First-principles data

* K3Mn2O8 [R-3m, no. 166], neutral Mn-site vacancy, pure-element reservoirs, 26-atom supercell: AM05 (remark: doubtful: it includes the strain energy of another functional's geometry) E_f 15.71 eV
* HfTi3V6Mo4 [Cm]: HSE average volume per atom 15.0 Å^3/atom
* KLaZr2O6 [C2/m]: GGA-PBEsol G_VRH 33.85 GPa, E_VRH 89.25 GPa, νH 0.318, polycrystalline P-wave velocity 5.596 km s⁻¹, transverse sound velocity vt of the polycrystalline aggregate 2.889 km s⁻¹, Debye temperature from elastic constants 362.9 K
* Sc4GeO8 [C2/m]: HSE minimum atomic pair distance r_min 1.874 Å
* Sr4BiBr5 [C2/m, no. 12], (100) surface plane, 9.2 Å thin film: r²SCAN electron affinity (EA) 1.72 eV
* Hf2VSnSe8 [P2/m]: rVV10 (remark: not the ground state) B0 37 GPa
* TiMn7In [Imm2, no. 44]: MACE-MPA-0 (machine-learned potential) (remark: doubtful: it relaxed to a cell whose proportions differ from the given one's by over 8%) B0 128 GPa
* Na3LiH12Si8O24 [P1]: MACE-MPA-0 (machine-learned potential) transverse sound velocity vt of the polycrystalline aggregate 3.613 km s⁻¹, Debye temperature from elastic constants 533.6 K